{"formula": "Sn3Ge2", "sg": "Cm", "xc": "DFT-PBEsol", "volume [Å³ per atom]": 23.5}
{"formula": "Ru4WV5", "sg": "P4/mmm", "xc": "HSEsol", "volume [Å³ per atom]": 13.1}